Simulation summary

formula  symmetry  system  functional  remark  result
MnFe₃Co  Cm  -  MACE-MPA-0 (machine-learned potential)  -  lowest zone-center optical phonon frequency (negative if imaginary) 120.3 cm-1
Sr₂MgZn  P4/mmm  -  DFT-HSE06  -  C33 28.42 GPa; C44 21.04 GPa; VRH Poisson's ratio 0.234
Y₆RuIn₂  P31m  substitutional Sn impurity at the In site (Sn_In), 1 in 6  HISS  doubtful: the cells may differ in a second way, such as a distortion that only some of them made, so their differences needn't come from the stated change  density of electronic states g(E) within roughly 0.4 eV on either side of the Fermi level 0.727 states/eV per atom
Ba₄Pd₄LiAg₃Zn₄  R3m  -  r²SCAN+D3(BJ)-ATM  -  E_form -0.41 eV/atom
LaCoPoO₆  P312  -  DFT-PBEsol  -  mean atomic volume 13.5 Å3/atom
CuAl₄  I4/mmm  substitutional Ge impurity at the Al site (Ge_Al) (next to 8 Al and 4 Cu), 25% Ge  DFT-r2SCAN  -  density of electronic states g(E) within roughly 0.4 eV on either side of the Fermi level 0.367 states/eV per atom
Ag₅Pb₂O₆  P-31m  substitutional N impurity at the O site (N_O), 1 in 12  DFT-PBEsol  -  substitution energy E_sub 2.92 eV
Cd₆STe₅  P3m1  substitutional As impurity at the Te site (As_Te) (site 1 of 5), 1 in 15  DFT-HSE06  doubtful: the k-mesh, or the interpolation on it, may be too coarse  total spin magnetic moment of the cell 0.000 μB; maximum atom-resolved spin moment 0.000 μB
HgTlCl (100) surface  P4/nmm  10.9 Å film  DFT-PBEsol  -  EA 4.14 eV
Mo₂SnS₆  P3m1  substitutional Fe impurity at the Mo site (Fe_Mo) (site 1 of 2), 1 in 8  r²SCAN+rVV10  -  substitution energy E_sub 3.10 eV
TiRuIrAl  F-43m  -  MACE-MPA-0 (machine-learned potential)  without LO-TO splitting  highest phonon wavenumber at q = 0 (without LO–TO splitting) 310 cm-1
La3Pd  Pnma  -  SevenNet-l3i5 (machine-learned potential)  without LO-TO splitting  highest phonon wavenumber at q = 0 (without LO–TO splitting) 108 cm-1
Cu2MoBr6  -  sheet  DFT-r2SCAN  -  E_vac − E_F 6.01 eV
L21 FeCo₂Ga  -  substitutional Nb impurity at the Ga site (Nb_Ga), 1 in 8  r²SCAN+rVV10  -  substitution energy E_sub 0.57 eV
Pt₈Ni  I4/mmm  -  DFT-r2SCAN  doubtful  magnetic moment per atom 0.31 μB per atom
Zr₂V₃IrGa₂  Imm2  -  DFT-PBEsol  -  magnetic moment per atom 0.06 μB per atom
MgY₄In₃ (100) surface  I4/mmm  10.5 Å film  DFT-r2SCAN  -  density of electronic states g(E) within roughly 0.2 eV on either side of the Fermi level 0.743 states/eV per atom
BaLaPd₂P₂  C2/m  -  MS-B86bl  -  density of electronic states g(E) within roughly 0.4 eV on either side of the Fermi level 0.284 states/eV per atom
Ag₃Cu₂  R-3m  -  vdW-DF3-opt1  -  density of electronic states g(E) within roughly 0.2 eV on either side of the Fermi level 0.281 states/eV per atom
LiCaGaF₆ (11-20) surface  P312  10.2 Å film  DFT-r2SCAN  -  EA 2.67 eV
Rh2ZnIn2  P4/mbm  neutral Zn-on-In antisite, 30-atom cell  DFT-PBEsol  -  density of electronic states g(E) within roughly 0.4 eV on either side of the Fermi level 0.398 states/eV per atom
CrMnO₄  Cmcm  substitutional Fe impurity at the Cr site (Fe_Cr), 1 in 6  HSEsol  not the ground state; doubtful: the cell's symmetry or starting geometry may have kept it from a lower structure  theoretical max. energy gap near E_F 1.336 eV; theoretical occupied-unoccupied gap 1.336 eV
Mg₂Pd₂In₃ (100) surface  C2/m  9.1 Å film  DFT-PBEsol  -  E_vac − E_F 3.99 eV
Ni₂AgIn₂  -  (0001) film, about 10 Å thick (on the ordered crystal's own axes), with Bi for the outermost In  DFT-r2SCAN  -  E_vac − E_F 4.07 eV
Sc₂SiTe  R-3m  substitutional As impurity at the Si site (As_Si), 1 in 7  HSE12  -  density of electronic states g(E) within roughly 0.4 eV on either side of the Fermi level 0.131 states/eV per atom
D019 Ti₃In  P6₃/mmc  -  r²SCAN+SOC  -  density of electronic states g(E) within roughly 0.4 eV on either side of the Fermi level 1.128 states/eV per atom
H₄MnPO₅F  P-1  neutral H vacancy defect (Vac_H) (site 2 of 4), 24-atom cell  DFT-r2SCAN  -  total spin magnetic moment of the cell 9 μB; maximum atom-resolved spin moment 4.396 μB
BaCaF₂ (10-10) surface  R-3m  6.3 Å film  DFT-PBEsol  -  E_vac − E_F 2.37 eV
2H-tin disulfide  -  substitutional Au impurity at the Sn site (Au_Sn), 1 in 9  r²SCAN+rVV10  -  theoretical occupied-unoccupied gap 0.000 eV
theta-alumina  -  substitutional Fe impurity at the Al site (Fe_Al) (4-fold site), 1 in 16  DFT-PBEsol  -  total spin magnetic moment of the cell 5 μB; maximum atom-resolved spin moment 3.651 μB
Ta₂TiO₆  Cm  -  DFT-r2SCAN  -  mean atomic volume 11.4 Å3/atom
Ag₂TeS₃  Cc  -  PBEsol+D3  -  theoretical electronic band gap 1.35 eV